| crystal | system | method | remark | result |
|---|---|---|---|---|
| hydroxylated α-Al₂O₃ substrate, (0001) face, bridging OH site density 15.3 nm⁻² | reaction O-H* + Hf(NEtMe)4 → O-Hf(NEtMe)3* + HNEtMe (first ligand exchange), slab model with a 1.37 nm² lateral cell | HSE06-D3(BJ)//r2SCAN+rVV10 | not checked against measurements; other bonds change too | reaction energy (from the separated reactants to the separated products) -2.02 eV |
| amorphous SiO2 with 4.1 OH per nm² | reaction O-[C4H12NSi]* + MoO2Br2 → O-MoOBr2(O[C4H12NSi])* at a full inhibitor layer of bis(dimethylamino)dimethylsilane (bound by SiMe2(NMe2)2 + H* → SiC4H12N* + C2H7N; 2.1 per nm²), less one molecule per cell,, 1.45 nm² cell | r2SCAN+rVV10 | not checked against measurements; one patch of a glass that a learned potential made; the reference layer relaxed to a lower form; the slab has a lower form | reaction energy (from the separated reactants to the adsorbed products) -0.60 eV |
| gaseous triethylborane (BEt3) | C atom (bonded to 2 H, C and B; one of 3 alike), free gas-phase molecule | PBEsol ΔSCF on r2SCAN+rVV10 geometries | - | core-level C 1s binding energy (from the vacuum level, calibrated to one measured line) 289.86 eV; core-level C 1s binding-energy shift (relative to C bonded to 4 H in gaseous CH4) -0.98 eV |
| monoclinic ZrO₂(1̄11), hydroxylated (4.5 bridging OH per nm²) | reaction C4H12NOSi* + H2O → C4H13NOSi + OH* at a full inhibitor layer of bis(dimethylamino)dimethylsilane (bound by SiMe2(NMe2)2 + H* → SiC4H12N* + C2H7N; 2.3 per nm²), 1.33 nm² slab cell, gas phase at 10 Pa | transition-state theory on ωB97M-V//r2SCAN+rVV10 | r2SCAN+rVV10 missed its lab check on layers' densities and losses; a higher saddle may lie on the way | Arrhenius activation energy of the reaction from the adsorbed state (250 °C) 1.60 eV; log10 of the rate constant of the reaction from the adsorbed state in s⁻¹ (250 °C) -2.7; log10 of the reverse rate constant in s⁻¹ (250 °C) 3.2; log10 of the reaction probability per collision (250 °C) -10.1 |
| fragmentation of adsorbed CH₂CH into CH₂ and CH adspecies on Si-terminated Mo₃Si(110) | - | harmonic transition-state theory on optB88-vdW//rev-vdW-DF2 | the same calculation in rev-vdW-DF2 missed its lab check on barriers | log10 of the forward rate constant in s⁻¹ (200 °C) 0.6; log10 of the forward rate constant in s⁻¹ (300 °C) 2.7; log10 of the forward rate constant in s⁻¹ (400 °C) 4.3; log10 of the backward rate constant in s⁻¹ (300 °C, per site at unit coverages) 5.4 |
| aqueous oxidation of the Si-H bond of Si(NH2)3-H (a cluster model of hydrogen-rich nitride or polysilazane) by peracetic acid | stepwise oxidative pathway, 1 M etchant, 3 added explicit waters | ωB97M-V/SMD//B3LYP-D4 | this method missed its lab check | Gibbs energy of the reactant complex relative to the separated reactants (25 °C) 14.5 kJ/mol; Gibbs energy of the intermediate relative to the separated reactants (adduct, 25 °C) -20.9 kJ/mol; Gibbs energy of the second transition state relative to the separated reactants (H-O forms, Si-H breaks and O-O breaks, 25 °C) 33.1 kJ/mol; Gibbs energy of the product complex relative to the separated reactants (25 °C) -521.8 kJ/mol |
| rocksalt-structured AlN with 12.5% of its cation sites taken by Mg and 12.5% by Sn | cell and ions relaxed to zero stress, single Al₃₆Mg₆Sn₆N₄₈ SQS cell | r2SCAN+rVV10 | - | effective coordination number of Al 5.8; mean bond length of Al 2.045 Å; effective coordination number of Sn 5.9; mean bond length of Sn 2.128 Å; effective coordination number of Mg 5.9; mean bond length of Mg 2.140 Å |
| *CH₃CHC(O)CHCCHCHCH → *CH₃CHC(O)CHCCHCHC + *H over Ru(0001) | - | rev-vdW-DF2 | not checked against measurements | reaction energy (each species adsorbed separately) -0.33 eV |
| layer-doped t-ZrO₂ (P42/nmc, Al cation fraction 12.5%, adjacent cation planes parallel to the polar phase's ac plane filled in succession, charge compensated by vacancies on 3.12% of the O sublattice) | relaxed lattice, Zr₂₈Al₄O₆₂ simulation cell | LDA | not checked against measurements | mean optical permittivity 5.28 |
| the gas-phase ion-pair formation e⁻ + MoCpH → MoCp⁺ + H⁻ + e⁻ | - | B2GP-PLYP-D3(BJ)//ωB97X-D3(BJ) | not checked against measurements; a ground state's spin is unsure | thermochemical threshold energy at 0 K 8.30 eV |
| amorphous WO₃ with an OH density of 4.1 nm⁻², as a model of native W oxide | reaction O-H* + Ru(C6H6)(chd) → O-Ru(chd)(C6H6·H)* (Ru(C6H6)(chd) = (benzene)(1,3-cyclohexadiene)ruthenium), 1.46 nm² of surface per supercell | r2SCAN+rVV10 | not checked against measurements; one patch of a glass that a learned potential made | reaction energy (from the separated reactants to the adsorbed products) -0.92 eV |
| clean (100)-oriented tungsten surface | one impact of a neutral 25 eV He atom, incidence ⊥ surface, two top-layer W atoms 1.87 and 1.94 Å off the incident axis, slab T = 0 K, depth from the top host atom (+ below, − above) | r2SCAN molecular dynamics | one trajectory, not a mean | distance from the projectile to its nearest atom (at 0.4 fs) 3.51 Å; distance from the projectile to its nearest atom (at 2.3 fs) 2.98 Å; distance from the projectile to its nearest atom (at 4.1 fs) 2.51 Å; distance from the projectile to its nearest atom (at 6.1 fs) 2.13 Å; distance from the projectile to its nearest atom (at 8 fs) 1.90 Å; distance from the projectile to its nearest atom (at 10.2 fs) 1.27 Å |
| Y,Si-codoped t-HfO₂ (P42/nmc) with 6.25% Y and 3.12% Si on the cation sublattice and 1.56% of O sites vacant for charge compensation | cell and ions relaxed to zero stress, single Hf₂₉Y₂SiO₆₃ SQS cell | r2SCAN+rVV10 | this method missed its lab check | mean static permittivity (at fixed strain) 38.6; lowest principal static permittivity (at fixed strain) 21.0; middle principal static permittivity (at fixed strain) 40.9; highest principal static permittivity (at fixed strain) 53.9 |
| 3-layer WSe₂ slab with the stacking sequence AbA BcB AbA | stacking read from the bottom up, capitals denote anions, electrostatically doped in a symmetric double-gate geometry, carrier temperature 300 K, ions clamped | LDA | not checked against measurements | share of the carriers on layer 1 from the bottom with 0.3×10¹³ holes per cm² 0.20; share of the carriers on layer 2 from the bottom with 0.3×10¹³ holes per cm² 0.61; share of the carriers on layer 3 from the bottom with 0.3×10¹³ holes per cm² 0.20; share of the carriers on layer 1 from the bottom with 0.3×10¹³ electrons per cm² 0.30; share of the carriers on layer 2 from the bottom with 0.3×10¹³ electrons per cm² 0.40; share of the carriers on layer 3 from the bottom with 0.3×10¹³ electrons per cm² 0.30 |
| polar Pca2₁ phase of Hf₀.₅Zr₀.₅O₂ with 6.25 cat.% Sc and compensating vacancies on 1.56% of O sites | cell and ions relaxed to zero stress, single Hf₁₅Zr₁₅Sc₂O₆₃ SQS cell | r2SCAN+rVV10 | - | density 7.966 g/cm³; effective polar phonon frequency 309 cm-1 |
| a Ga vacancy near the interface of amorphous SiO2 on amorphous InGaZnO4 (model 2) | 2.4 Å into the amorphous InGaZnO4 from interface 1 | r2SCAN | one site in one model; the glass itself may hold the carrier; the defect moves or rebonds away from this site; includes a wider rearrangement of the stack; the same calculation in HSE06 missed its lab check | transition level above valence band of amorphous InGaZnO4 (+1/-1) 0.93 eV; transition level above valence band of amorphous InGaZnO4 (-1/-3) 0.97 eV |
| dissociation of CH₃NH* into CH₂NH* and H* on the Si-terminated TiSi(210) surface (lattice parameters b < c < a) | - | harmonic transition-state theory on RPBE//rev-vdW-DF2 | - | log10 of the forward rate constant in s⁻¹ (200 °C) 1.8; log10 of the forward rate constant in s⁻¹ (300 °C) 3.6; log10 of the forward rate constant in s⁻¹ (400 °C) 5.0; log10 of the backward rate constant in s⁻¹ (300 °C, per site at unit coverages) 9.3 |
| gas-phase reaction Ti(NMe2)3(OiPr) → Ti(NMe2)2(OiPr) + NMe2 | - | a collision-limit estimate on r2SCAN-D4//PBE0-D3(BJ) | not checked against measurements | log10 of an upper bound on the high-pressure rate constant in s⁻¹ (200 °C) -14.8; log10 of an upper bound on the high-pressure rate constant in s⁻¹ (300 °C) -8.7; log10 of an upper bound on the high-pressure rate constant in s⁻¹ (400 °C) -4.4 |
| two-atom system of uncharged Kr and Rh in free space | lowest electronic state located, positive if the negative end points away from Rh | scalar-relativistic r2SCAN | - | dipole moment (0.3 Å apart) -2.49 D; dipole moment (0.35 Å apart) 5.00 D; dipole moment (0.4 Å apart) -0.12 D; dipole moment (0.45 Å apart) 1.95 D; dipole moment (0.5 Å apart) 0.63 D; dipole moment (0.6 Å apart) 0.44 D |
| formation of Al(CH₃CH(CH₂)CH₃)(Me-amd)* and CH₃CH(CH₂)CH₃* from the surface-bound amidinate complex Al(CH₃CH(CH₂)CH₃)2(Me-amd) on the Al/Ir-terminated (110) facet of IrAl | Me-amd: N,N'-dimethylacetamidinate | r2SCAN+rVV10//rev-vdW-DF2 | this method puts whole depositions too far uphill | reaction energy (each species adsorbed separately) -0.59 eV |
| gas-phase dissociation GaMe2(SiH3) → GaMe(SiH3) + CH3 | - | CCSD(T)//ωB97X-D3(BJ) | not checked against measurements | bond dissociation energy at 0 K 3.17 eV |
| Al–O bond cleavage in Al(OH)₂(H₂O)-OAl(OH)₂(H₂O) (Al₂O₃ cluster model) by HO₂⁻ in aqueous solution with the anion's O–O bond left intact | 3 additional explicit water molecules, 1 M etchant, pathway in which the metal first binds the incoming group | LC-ωPBE-D3(BJ)/SMD//B3LYP-D4 | this method missed its lab check; includes the metal's uptake of water; the metal may hold too few waters; forms with a further bridge, which can be much lower, were left out | Gibbs energy of the reactant complex relative to the separated reactants (25 °C) -55.2 kJ/mol; Gibbs energy of the first intermediate relative to the separated reactants (with the bond whole and a new group other than water on the metal, 25 °C) -17.8 kJ/mol; Gibbs energy of the second intermediate relative to the separated reactants (with the bond whole and a new group other than water on the metal, 25 °C) -37.7 kJ/mol; Gibbs energy of the third transition state relative to the separated reactants (3 H transfers, 25 °C) -16.5 kJ/mol; Gibbs energy of the third intermediate relative to the separated reactants (with the bond whole and a new group other than water on the metal, 25 °C) -51.7 kJ/mol; Gibbs energy of the fourth transition state relative to the separated reactants (Al-O breaks, 25 °C) -3.0 kJ/mol |
| reaction 14 Mo(s) + Mo(CO)6(g) → 6 Mo2C(s) + 3 MoO2(s) | - | rev-vdW-DF2 | this method missed its lab check, putting depositions too far uphill | electronic reaction energy -12.88 eV; reaction free energy with each gas at 1 bar (200 °C) -11.18 eV; reaction free energy with each gas at 1 bar (300 °C) -10.78 eV; reaction free energy with each gas at 1 bar (400 °C) -10.40 eV |
| delta-AuSn | after r2SCAN structural relaxation | HSE06 + Boltzmann transport with a constant mean free path | not checked against measurements | transverse orbital magnetoresistance Δρ/ρ (averaged over three axes, with field times mean free path at 100 T nm) 0.79 %; transverse orbital magnetoresistance Δρ/ρ (averaged over three axes, with field times mean free path at 1000 T nm) 29 %; longitudinal orbital magnetoresistance Δρ/ρ (averaged over three axes, with field times mean free path at 100 T nm) 0.40 %; longitudinal orbital magnetoresistance Δρ/ρ (averaged over three axes, with field times mean free path at 1000 T nm) 13 % |
| gas-phase dissociative electron attachment e⁻ + ZrF(NMe2) → Zr(NMe2) + F⁻ | - | PBE0-D3(BJ)//ωB97X-D3(BJ) | not checked against measurements; a ground state's spin is unsure | thermochemical threshold energy at 0 K 3.54 eV |
| amorphous Ga-Zn mixed oxide with a molar Ga-to-Zn ratio of 5:1 | O atom (bonded to 3 Ga at 1.91 to 1.99 Å), defect-free, melt-quenched sample 2 | r2SCAN | such values missed their lab check; a learned potential made the glass | quadrupole coupling C_Q of ¹⁷O 4.98 MHz; field-gradient asymmetry η 0.66 |
| one hydrogen atom at an oxygen vacancy site in a-InGaZnO₄ (cooling rate of 270 K/ps) | average of 4 sites, each surrounded by 2 In + 1 Ga | HSE06 | a learned potential made the glass; not checked against measurements; the RPA puts such levels lower in energy; leaves out sites that trap nothing; some of its traps are shallow in r2SCAN, and may ionise in a larger cell | transition level below conduction band (+1/-1) -0.45 eV; transition level below conduction band (+1/-1, after any downhill hop at each charge) -0.53 eV |
| Cl atom adsorbed on bare GaN(101̄0) | adsorbate surface density 1.01 × 10¹⁸ m⁻² | r2SCAN+rVV10 | - | shortest bond from adsorbate Cl to surface Ga 2.16 Å |
| reaction SiH₃CH₂CHCH₂* → CH₂CHCH₂* + SiH₃* on Si-terminated IrSi(011) (axes b < a < c) | - | harmonic transition-state theory on RPBE//rev-vdW-DF2 | a pose with a barely broken bond is lower; it probably has a faster way to split | log10 of the forward rate constant in s⁻¹ (200 °C) -2.9; log10 of the forward rate constant in s⁻¹ (300 °C) -0.2; log10 of the forward rate constant in s⁻¹ (400 °C) 1.7 |
| SiH₃(NiPr₂) adsorbed on the bare (110) facet of Mo | coverage 0.89 per nm², reacted: split into SiC6H16N (on Mo) and H (on Mo), 1 Si-H bond opened | rev-vdW-DF2 | the same calculation in r2SCAN+rVV10 missed its lab check; other products may be lower | reactive adsorption energy from the gas (negative if exothermic) -3.39 eV |
| reaction of water with Si(CH₂SiH₃)₂F–CH₂SiH₃ (model compound for SiC or SiCO) that cleaves the Si–C linkage in aqueous solution | +3 explicit H2O, pure H2O, associative, not the lowest path found | r2SCAN-D4/SMD//B3LYP-D4 | this method missed its lab check | Gibbs energy barrier at 25 °C (largest rise from the reactants or any minimum reached first) 171.6 kJ/mol |
| bare TiSi₂(001) in the C54 phase | MoO2Cl2 adsorbed, 1.57 nm² of surface per supercell | transition-state theory on optB88-vdW//r2SCAN+rVV10 | not checked against measurements; the slab has a lower form | Arrhenius activation energy of molecular desorption (250 °C) 5.13 eV; log10 of the rate constant of molecular desorption in s⁻¹ (150 °C) -42.1; log10 of the rate constant of molecular desorption in s⁻¹ (250 °C) -30.4; log10 of the rate constant of molecular desorption in s⁻¹ (350 °C) -22.5; log10 of the rate constant of molecular desorption in s⁻¹ (450 °C) -16.8 |